ωB97M-V//r2SCAN+rVV10 predicts that BuOH adsorbed on β-Si3N4(0001) with 6.0 F and 6.0 NH per nm² (coverage 0.67 per nm², intact) (remark: not checked against measurements) has an adsorption energy (negative if bound) of -0.67 eV.
r2SCAN meta-GGA predicts that interstitial oxygen in amorphous In2O3 (at a site where it rests at charge 0 as a peroxide ion, with O bonded to In at 2.18 Å, In at 2.49 Å, In at 2.54 Å, and O bonded to In at 2.11 Å, In at 2.36 Å, In at 2.45 Å) (remark: a learned potential made the glass; not checked against measurements, and a related check on crystals missed; the RPA puts such levels lower in energy; one site in one model) has an E_CBM - E(−2/0) of 0.84 eV.
transition-state theory on r2SCAN+rVV10 gives HfCl4 adsorbed on a full inhibitor layer of 1-hexene (bound by BuCHCH2 → C6H11* + ½ H2; 3.4 per nm²) on bare W(110) (1.48 nm² cell) (remark: not checked against measurements; with estimated vibrations) a molecular desorption activation energy from the local Arrhenius slope at 250 °C of 0.41 eV, a log10 of the pre-exponential factor for molecular desorption in s⁻¹ at 250 °C of 16.5, a log10 of the molecular desorption rate constant in s⁻¹ at 150 °C of 11.6 and a log10 of the molecular desorption rate constant in s⁻¹ at 250 °C of 12.5.
r2SCAN meta-GGA gives the Σ25 (534)[11-2] symmetric tilt grain boundary in CsCl-type RuAl (remark: not checked against measurements) a work of separation of 4.24 J m⁻².
PBEsol on HSE06 geometries gives interstitial C (charge +1; spin moment 1 μB; 7.3 Å into the 4H-SiC from the interface; nearest its centre are C at 0.0 Å, C at 1.3 Å and Si at 1.8 Å) in a stack of SiO2 film on (11-20)-oriented 4H-SiC (remark: atoms' shifts narrowly missed their lab check; one small model of the interface) a defect-induced initial-state C 1s core-level shift for one atom 1.3 Å from the defect center of 1.23 eV, a defect-induced Si 2p core-level binding energy shift (initial-state approximation, mean of 2 atoms at 1.8 Å from the defect centre) of 0.47 eV, a defect-induced Si 2p core-level binding energy shift (initial-state approximation, mean of 2 atoms at 2.6 Å from the defect centre) of 0.45 eV, a defect-induced C 1s core-level binding energy shift (initial-state approximation, mean of 2 atoms at 2.7 Å from the defect centre) of 0.49 eV, a defect-induced initial-state Si 2p core-level shift for one atom 2.8 Å from the defect center of 0.61 eV and a defect-induced C 1s core-level binding energy shift (initial-state approximation, mean of 2 atoms at 2.8 Å from the defect centre) of 0.31 eV.
r2SCAN meta-GGA gives polar Pca2₁ HfO2 containing Ni on 6.25% of cation sites together with compensating O-site vacancies on 3.12% of O sites (stress-free, one quasi-random Hf30Ni2O62 cell, uniform polarization reversal with oxygen crossing the cation planes, through Pbcm) (remark: the same calculation in r2SCAN+rVV10 missed its lab check; real films switch at far lower fields) a forward-switching intrinsic Ec, from the steepest gradient of the energy–polarization path of 29.1 MV/cm and an ideal coercive field from the steepest point of the switching energy profile, backward of 17.2 MV/cm.
r2SCAN ΔSCF on r2SCAN+rVV10 geometries predicts that a Ta atom (in C8H24N4Ta; bonded to 4 N, and to O of the surface) of reacted Ta(NMe2)5 (split into C8H24N4Ta (on Al and O) and C2H6N (on Al)) on bare (0001) surface of α-Al2O3 (coverage 0.73 per nm²) (remark: not checked against measurements; other products may be lower; less sure, as electrons probably drifted into a level that the hole pulls down; less sure for a transition metal in a compound) has a core-level Ta 4f7/2 binding-energy shift (relative to Ta bonded to 5 N in gaseous Ta(NMe2)5) of 1.52 eV and a final-state (screening) part of the Ta 4f7/2 shift (relative to Ta bonded to 5 N in gaseous Ta(NMe2)5) of -0.93 eV.
ωB97M-V//ωB97X-D3(BJ) gives gaseous TiCl(OH)2⁻ (anion of: chlorodihydroxotitanium) (remark: a ground state's spin is unsure) a ground-state multiplicity of 3.
a collision-limit estimate on ωB97M-V//PBE0-D3(BJ) gives the gas-phase reaction Y(NiPr2)3 → Y(NiPr2)2 + NiPr2 (remark: not checked against measurements) a common logarithm of an upper bound on the high-pressure-limit rate constant in s⁻¹ at 200 °C of -21.2, a common logarithm of an upper bound on the high-pressure-limit rate constant in s⁻¹ at 300 °C of -13.8 and a common logarithm of an upper bound on the high-pressure-limit rate constant in s⁻¹ at 400 °C of -8.6.
PBEsol at r2SCAN's lattice gives W at the Hf position paired with C at the O position in monoclinic HfO2 (charge -2, at a 4-fold site of O, C1 symmetry, local vibrational mode: the only one) (remark: its lab check passed, but had no case like this; may lie within the host's longitudinal optical band) an ω_harm of 832 1/cm.
r2SCAN+rVV10 with PBEsol's Born charges and ε∞ gives Ruddlesden-Popper Ba2ZrO4 ((001) film at 0% biaxial strain, space group I4/mmm, the ideal Ruddlesden-Popper cell's axes a ≤ b, single domain at 0 K and fixed strain) (remark: not checked against measurements; functionals give different space groups) an out-of-plane dielectric constant between fields of ±1 MV/cm of 19.7, an out-of-plane ΔP at 1 MV/cm of 1.65 μC cm⁻² and an out-of-plane energy storage density at 1 MV/cm of 0.83 J/cm³.
LAK + Boltzmann transport with a constant mean free path predicts that rock-salt NbC (r2SCAN structure) (remark: the same calculation in r2SCAN missed its lab check) has a Hall carrier concentration nH at 295 K (from the magnitude of the mean RH) of 6.69 ×10²² cm⁻³ and a Hall mobility per nanometre of carrier mean free path (T = 295 K) of 1.30 cm²/(V s).
r2SCAN+rVV10 predicts that a ferroelectric Pca2_1 Hf0.5Zr0.5O2(001) film sandwiched between Zr-terminated ZrB2(0001) electrodes under short-circuit conditions (8 cation planes thick, ordered alloy, AlB2-type ZrB2 strained to fit the film, abrupt single-domain model, polarization counted from cubic fluorite, planes counted from the interface that the polarization points away from) (remark: not checked against measurements; the film became distorted at an interface) has a layer-averaged cation Bader charge (cation layer 1) of 2.21 e, a layer-averaged cation Bader charge (cation layer 2) of 2.67 e, a layer-averaged cation Bader charge (cation layer 3) of 2.67 e, a layer-averaged cation Bader charge (cation layer 4) of 2.67 e, a layer-averaged cation Bader charge (cation layer 5) of 2.67 e and a layer-averaged cation Bader charge (cation layer 6) of 2.62 e.
r2SCAN meta-GGA gives oxygen vacancy in amorphous InGaZnO4 (cooling rate 270 K/ps) (168-atom sample no. 6, Fermi level at the conduction band minimum, against ½O2) (remark: a learned potential made the glass; not checked against measurements) a sum of the lowest formation energy and the long-range migration barrier, charge +2 of 3.21 eV.
scalar-relativistic ωB97M-V gives an isolated neutral Ar–Os atom pair (lowest electronic state found, relative to the separate atoms) (remark: not checked against measurements; lacks spin-orbit coupling, which matters here) a pair interaction energy at an interatomic distance of 1.6 Å of 11.50 eV, a pair interaction energy at an interatomic distance of 1.8 Å of 5.176 eV, a pair interaction energy at an interatomic distance of 2 Å of 2.517 eV, a pair interaction energy at an interatomic distance of 2.2 Å of 1.537 eV, a pair interaction energy at an interatomic distance of 2.4 Å of 0.875 eV and a pair interaction energy at an interatomic distance of 2.6 Å of 0.516 eV.
r2SCAN-D4//ωB97X-D3(BJ) predicts that an intermediate of the gas-phase ligand exchange Cu(Me-amd) + AlH3 → CuH + AlH2(Me-amd) (singlet, with both the old and the new bonds; Me-amd: N,N'-dimethylacetamidinate) (remark: not checked against measurements) has a ΔH(298 K) relative to separated reactants of -311.0 kJ mol⁻¹.